Computed values

With r2SCAN+rVV10, we obtain for tetragonal MnIr(112) grown on monoclinic Ni3Sn4(100) a work of separation of 3.83 J/m², a shortest distance across of 2.69 Å and a contact potential of -0.01 eV.